r2SCAN+U, an upper bound run on FeAlO3 [R3c] finished: ferroelectric switching barrier = 125.3 meV per atom